Simulation summary

With DD-PBE0 on HSE06 geometries, we obtain for a defect pair of a zirconium dopant on a hafnium site and an oxygen-site vacancy in baddeleyite-type HfO$_2$ (charge +1, spin 1/2, on the O site with 3 Hf at a mean 2.08 Å, about C1 symmetry, nucleus: Hf with 6 O at 2.03 to 2.22 Å, 3.43 Å from the atom with the most spin) (remark: the isotropic part lacks core polarization) an A$_{iso}$(¹⁷⁷Hf) of 55.1 MHz and a dipolar ¹⁷⁷Hf hyperfine coupling constant T (A∥ = a$_{iso}$ + 2T) of 8.94 MHz.